Calculated properties

formula & space group & case & method & remark & result \\
\hline
prereaction complex for gas-phase formation of Ta(CH$_{3}$O)I$_{4}$ and HI from TaI$_{5}$ and CH$_{3}$OH by protonolysis & - & singlet state & ωB97M-V//ωB97X-D3(BJ) & not checked against measurements & enthalpy at 298 K relative to the separated reactants -79.6 kJ/mol \\
InGaZnO$_{4}$ & P2/m & $\mathrm{Si_{Ga}}$–$\mathrm{V_{Zn}}$ pair, Ga and Zn ordered in rows, charge 0, spin 1/2, about C1 symmetry, nucleus: Ga with 4 O at 1.83 to 1.88 Å, 2.45 Å from the atom with the most spin & PBEsol on HSE06 geometries & this charge is never the stable one; the isotropic part lacks core polarization & isotropic ⁶⁹Ga hyperfine coupling a -33.8 MHz; axial ⁶⁹Ga hyperfine coupling b (A∥ = a + 2b) 0.59 MHz \\
amorphous Al$_{2}$O$_{3}$ surface of 7.2 OH/nm² carrying the O-MoOCl$_{3}$* product of the MoOCl$_{4}$ step O-H* + MoOCl$_{4}$ → O-MoOCl$_{3}$* + HCl & - & reaction MoOCl3* + H2 → MoHOCl2* + HCl, cell footprint 1.11 nm², gas pressure set to 10 Pa & transition-state theory on r2SCAN+rVV10 & not checked against measurements; one patch of a glass that a learned potential made; the slab has a lower form & Arrhenius activation energy of the reaction from the adsorbed state (250 °C) 1.04 eV; log10 of the prefactor of the reaction from the adsorbed state in s⁻¹ (250 °C) 11.1; log10 of the rate constant of the reaction from the adsorbed state in s⁻¹ (250 °C) 1.1; log10 of the reverse rate constant in s⁻¹ (250 °C) 9.7; Arrhenius activation energy of desorption of the gaseous product (250 °C) 0.34 eV; log10 of the prefactor of desorption of the gaseous product in s⁻¹ (250 °C) 15.4 \\
CH$_{3}$C(ads) layer on MoSi$_{2}$(110) (tetragonal phase, Mo/Si-term.) & - & slab area 1.25 × 10⁻¹⁴ cm² per cell & rev-vdW-DF2 & the surface itself rearranges; at best metastable in rev-vdW-DF2; a forced packing, past saturation & work function (11.2 per nm²) 3.30 eV; mean Bader charge per adsorbate (11.2 per nm²) -1.40 e \\
a 4-layer stack of BN in Ab Bc Ca Ab stacking & - & sites lettered from the bottom, anions in capitals & HSE06 on r2SCAN+rVV10 geometries & not checked against measurements & calculated band gap 5.42 eV \\
amorphous indium gallium zinc oxide with an atomic ratio of In:Ga:Zn = 1:3:6 & - & O atom (bonded to 1 Ga and 2 Zn; 3.43 Å from the defect) at interstitial H (charge -1; as a hydroxyl; nearest metals Zn at 2.5 Å, Zn at 2.5 Å, Zn at 2.6 Å, Zn at 2.8 Å and Zn at 3.0 Å) & LAK on r2SCAN geometries & such values missed their lab check; a learned potential made the glass; it may ionize in a larger cell; metals trap two of the electrons, and in HSE06 such forms are almost never as stable as charge +1 & quadrupole coupling C_Q of ¹⁷O 5.21 MHz \\
reactant-side complex in the gas-phase protolytic ligand exchange TiF$_{4}$ + HN(CH$_{3}$)$_{2}$ → Ti(N(CH$_{3}$)$_{2}$)F$_{3}$ + HF & - & singlet state & PBE0-D3(BJ)//ωB97X-D3(BJ) & not checked against measurements & enthalpy at 298 K relative to the separated reactants -88.5 kJ/mol \\
α-cristobalite SiO2(101) with 4.9 Si-H per nm² & - & etch step (*O)3SiH + H2O(g) → (*O)3Si(OH) + H2(g) (H2O replacing H), 1.63 nm² cell & transition-state theory on HSE06-D3(BJ)//r2SCAN+rVV10 & r2SCAN+rVV10 missed its lab check on barriers & log10 of the rate of crossing the barrier in s⁻¹ (from the gas at 1 Torr, per free site, 25 °C) -21.4; log10 of the rate of crossing the barrier in s⁻¹ (from the gas at 1 Torr, per free site, 250 °C) -11.3; log10 of the rate of crossing the barrier in s⁻¹ (from the gas at 1 Torr, per free site, 600 °C) -5.8; log10 of the rate constant of crossing the barrier in s⁻¹ (from the adsorbed state, 25 °C) -14.7; log10 of the rate constant of crossing the barrier in s⁻¹ (from the adsorbed state, 250 °C) -3.7 \\
one W atom on a perfect, vacancy-free 1T-HfSe$_{2}$ ML sheet (freestanding) & - & - & r2SCAN+rVV10 & not checked against measurements & barrier to pass through the sheet from where it lands 1.67 eV \\
gaseous TiF4(CO) & - & name: carbonyltetrafluorotitanium & ωB97M-V without VV10//ωB97X-D3(BJ) & not checked against measurements & mean static electronic polarizability 6.85 Å³ \\
gas-phase reaction Si5H12 + H2O → Si(SiH3)3(OH) + SiH4 & - & - & CCSD(T)//PBE0-D3(BJ) & not checked against measurements; the barrier from the reactants' complex may be much higher & activation enthalpy at 298 K (one step, from separated reactants) 189.3 kJ/mol \\
amorphous Ga-Zn oxide (Ga:Zn = 1:5) & - & Ga atom (neighbours O at 1.82, 1.84, 1.86 and 1.88 Å; nearest metal Zn at 2.80 Å; 2.32 Å from the defect) at an O vacancy (charge +1; the missing O was bonded to 1 Ga and 3 Zn; nearest metals Zn at 1.4 Å, Zn at 2.1 Å, Zn at 2.2 Å, Ga at 2.3 Å and Zn at 3.4 Å) & HSE06 on r2SCAN geometries & not checked against measurements; a learned potential made the glass; this method's Ga and In couplings were 30 to 70% too small in two measured radicals; the isotropic part lacks core polarization; this form is never the stable one in HSE06 & isotropic ⁶⁹Ga hyperfine coupling -37.1 MHz; principal ⁶⁹Ga hyperfine value (smallest in size) -35.2 MHz; principal ⁶⁹Ga hyperfine value (middle in size) -37.9 MHz; principal ⁶⁹Ga hyperfine value (largest in size) -38.1 MHz \\
MeOH adsorbed on Si0.5Ge0.5(100), with OH on each dimer's Si and H on its Ge, on alternate sides of the row & - & non-dissociative adsorption, θ = 0.82 nm⁻² & RPBE-D3//r2SCAN+rVV10 & not checked against measurements; one random arrangement of the alloy & adsorption energy (negative if bound) -0.61 eV \\
CNH$_{2}$(a) → NH$_{2}$(a) + C(a), RhAl(110), Al/Rh termination & - & - & harmonic transition-state theory on RPBE//rev-vdW-DF2 & - & log10 of the forward rate constant in s⁻¹ (200 °C) -4.5; log10 of the forward rate constant in s⁻¹ (300 °C) -1.4; log10 of the forward rate constant in s⁻¹ (400 °C) 0.8; log10 of the backward rate constant in s⁻¹ (300 °C, per site at unit coverages) 9.7 \\
gas-phase dissociation SnH2Me⁻ → SnH2 + CH3⁻ & - & - & ωB97M-V//ωB97X-D3(BJ) & not checked against measurements & dissociation energy at 0 K 3.38 eV \\
wurtzite AlN & P6$_{3}$mc & $\mathrm{Ge_{N}}$ defect, charge +1, spin 1, about Cs symmetry, nucleus: Al with 4 N at 1.86 to 1.93 Å, 4.71 Å from the atom with the most spin, mean of 2 alike & HSE06 hybrid DFT & the isotropic part lacks core polarization & isotropic ²⁷Al hyperfine coupling a 5.76 MHz; axial ²⁷Al hyperfine coupling b (A∥ = a + 2b) 0.98 MHz \\
ferroelectric Pca2_1 Hf$_{0.5}$Zr$_{0.5}$O$_{2}$(111) film sandwiched between Co(0001) electrodes under short-circuit conditions & - & 6 cation layers, ordered alloy, hcp Co strained to match the film, abrupt interfaces, single domain, polarization referenced to cubic fluorite & PBEsol on r2SCAN+rVV10 geometries & not checked against measurements & out-of-plane electric field in the film (negative if it opposes the polarization) -0.1 MV/cm \\
cyclo[CH$_{2}$CH$_{2}$CH$_{2}$CH$_{2}$CH$_{2}$] adsorbed on θ-phase CuAl$_{2}$(001) with Al termination & - & - & detailed balance with unit sticking on optB88-vdW//rev-vdW-DF2 & the same calculation in rev-vdW-DF2 missed its lab check on binding energies & log10 of the desorption rate constant in s⁻¹ (200 °C) 10.8; log10 of the desorption rate constant in s⁻¹ (300 °C) 11.5; log10 of the desorption rate constant in s⁻¹ (400 °C) 12.0 \\
Si_Hf at the head-to-tail 90° (011) DW in o-HfO$_{2}$ (Pca21) & - & defect on the (0.5, 0.5, 0) site of the non-polar parent cell, charge state 0, twinned by (a,c,b) so that b and c interchange, 74 Å² of domain-wall area per defect & r2SCAN+rVV10 & - & shortest bond of Si (at its best place at the wall) 1.63 Å; Bader charge of Si (at its best place at the wall) 3.31 e; shortest bond of Si (in its preferred domain) 1.76 Å; Bader charge of Si (in its preferred domain) 3.29 e \\
second transition state in the aqueous cleavage of the Si-O bond of Si(OSiH3)2(CH3)-OSiH3 (a cluster model of a low-k organosilicate) by H3PO4 & - & 3 further explicit waters, etchant at 1 mol/L, associative path; at this point: Si-O breaks and H transfer & ωB97M-V/SMD//B3LYP-D4 & - & Si-O Wiberg bond order (bond to the leaving group) 0.45; intrinsic atomic orbital charge on the central Si 1.76 e; intrinsic atomic orbital charge on the leaving O -0.94 e \\
diamond (C) & - & $\mathrm{Al_{C}}$–$\mathrm{B_{C}}$ pair, charge-state-specific ground-state geometry & HSE06 hybrid DFT & - & transition level above valence band (+1/0) 0.03 eV; pressure coefficient of the transition level's height above the valence band (+1/0) 2 meV/GPa; pressure coefficient of the transition level's depth below the conduction band (+1/0) 4 meV/GPa \\
the gas-phase dissociative electron attachment e⁻ + RuOBr2 → RuBr2 + O⁻ & - & - & B2GP-PLYP-D3(BJ)//ωB97X-D3(BJ) & not checked against measurements; a ground state's spin is unsure & thermochemical threshold energy at 0 K 3.46 eV \\
pseudomorphic V film on fcc Co(111) & - & - & DFT (PBEsol) & the same calculation in r2SCAN+rVV10 missed its lab check on wetting; the program warned about an electronic state & binding energy per atom of the first monolayer against free atoms (positive if bound) 5.61 eV \\
Al3Sc & Pm-3m & free-standing 1.18 nm thick (111) film, 5 atomic layers, with 3.5 Cl atoms/nm² adsorbed in an ordered layer on the top face & RPBE on rescaled r2SCAN geometries & - & density of states at the Fermi level (per atom of the conductor) 0.452 states/(eV atom) \\